Calculated properties

crystal & symmetry & method & result \\
\hline
Ca₂Ni₃F₁₂ & R-3, rhombohedral & r²SCAN+U & atomic volume 12.9 Å³/atom \\
Cs₂HgPb & Cmcm, orthorhombic & HSE06 & theoretical direct gap E_g^dir 0.71 eV \\